* CuPt-ordered GaInP₂, (11-20) facet, t_film = 8.0 Å: PBE (remark: doubtful: it includes the strain energy of another functional's geometry) surface formation energy 0.59 J m⁻²
* TaGe2 [P6222], (0001) surface, 9.0 Å film: AM05 (remark: doubtful: it includes the strain energy of another functional's geometry) surface formation energy 2.07 J m⁻²